Simulation summary

PdAu₂Sn₂ (#15), neutral Sn-on-Pd antisite, 30-atom simulation cell, with respect to the elemental phases by GGA-PBEsol => ΔEf 1.12 eV
Sn₂Pt₃S₃Se₇ (#156), neutral Se monovacancy (site 4 of 7), 45-atom simulation cell, with respect to the elemental phases by PET-MAD-S 1.6 (machine-learned potential) (remark: doubtful: it includes the strain energy of another functional's geometry) => ΔEf 2.06 eV
Nb4InC2O (P-6m2), neutral In vacancy, 32-atom cell, from the pure elements by WC (remark: doubtful: it includes the strain energy of another functional's geometry) => ΔEf 2.04 eV
Cs₂ZnS₂ (#72), neutral Cs monovacancy, 30-atom simulation cell, with respect to the elemental phases by GGA-PBEsol => ΔEf 2.95 eV
HfSe₃, neutral Hf monovacancy in a sheet, supercell size: 32 atoms, chemical potential limit: Hf-rich by r2SCAN meta-GGA => ΔEf 7.13 eV
Pb₂Ti₄O₉F₂ (#12), neutral Pb monovacancy, 34-atom simulation cell, with respect to the elemental phases by SCAN+rVV10 (remark: doubtful: it includes the strain energy of another functional's geometry) => ΔEf 5.37 eV
ordered ScP₀.₂₅As₀.₂₅Sb₀.₅ (#10), neutral As self-interstitial, 32-atom simulation cell, with respect to the elemental phases by BEEF-vdW (remark: doubtful: it includes the strain energy of another functional's geometry) => ΔEf 2.30 eV
ordered In₀.₂₅Al₀.₇₅As₀.₅Sb₀.₅ (#160), neutral Sb-on-In antisite, 32-atom simulation cell, with respect to the elemental phases by GGA-PBEsol => ΔEf 1.74 eV
Ga5AlP5Sb (Pmm2), neutral P vacancy (site 4 of 5), 24-atom cell, from the pure elements by HSE06 hybrid DFT (remark: doubtful: it includes the strain energy of another functional's geometry) => ΔEf 3.08 eV
Mg₂FeO₄ (#70), neutral O self-interstitial, 28-atom simulation cell, with respect to the elemental phases by HSE06 hybrid DFT (remark: doubtful: it includes the strain energy of another functional's geometry) => ΔEf 1.32 eV
MgLa2FeO6 (R-3), neutral O interstitial, 40-atom cell, from the pure elements by BEEF-vdW (remark: doubtful: it includes the strain energy of another functional's geometry) => ΔEf 2.52 eV
Y2PdAu3Ga4 (P-4m2), neutral Au-on-Y antisite, 30-atom cell, from the pure elements by r2SCAN meta-GGA => ΔEf 3.48 eV